Computed values

| formula | case | functional | remark | result |
|---|---|---|---|---|
| reaction GeH₂(GeH₃)-GeH₃ + NH₂O⁻ (Ge-Ge cleavage, aqueous, Ge cluster model) | 3 additional explicit water molecules, 1 M etchant, direct pathway without adduct formation | PBE0-D3(BJ)/SMD//B3LYP-D4 | this method missed its lab check; ωB97M-V's barriers for Ge and SiGe are far above those from measured etch rates | effective activation Gibbs energy at 25 °C (maximum rise above the lowest preceding minimum, reactants included) 122.0 kJ/mol; per-bond log10 TST rate (rate in s⁻¹) for 1 M etchant at T = 25 °C -8.6 |
| neutral Si–Ge bond hydrolysis in SiH₂(GeH₃)–GeH₃ (SiGe cluster model) in water | direct reaction in pure water with no adduct, 3 more waters included explicitly, alternative to the lowest route found | DLPNO-CCSD(T)/CBS//B3LYP-D4 plus ωB97M-V/SMD solvation | this method missed its lab check; rough, as a constrained structure stands in for a saddle; ωB97M-V's barriers for Ge and SiGe are far above those from measured etch rates | effective activation Gibbs energy at 25 °C (maximum rise above the lowest preceding minimum, reactants included) 134.6 kJ/mol |
| aqueous-phase reaction of H2O with Si(SiH₃)₂F-SiH₃ (Si cluster model) that breaks the Si-Si bond | 3 additional explicit water molecules, pure water, associative pathway, not the lowest one found | ωB97M-V/SMD//B3LYP-D4 | this method missed its lab check | effective activation Gibbs energy at 25 °C (maximum rise above the lowest preceding minimum, reactants included) 107.3 kJ/mol |
| reaction in which H₂SO₄ cleaves the B–O bond of the borosilicate glass model fragment B(OH)₂-OSi(OH)₃ in an aqueous medium | microsolvated by 3 additional H2O, c(preassociated etchant) = 1 mol/L, competing associative path, not the lowest path found | ωB97M-V/C-PCM//B3LYP-D4 | this method missed its lab check | effective activation Gibbs energy at 25 °C (maximum rise above the lowest preceding minimum, reactants included) 59.6 kJ/mol |